formula  symmetry  functional  remark  enthalpy of mixing ΔH_mix from the R-3m end members Mg4AuCu2Ga and Mg4AuCu2Al [meV per atom]
ordered Mg4AuCu2Al0.5Ga0.5  P2/m, no. 10  SOGGA  doubtful: it includes the strain energy of another functional's geometry  -0.300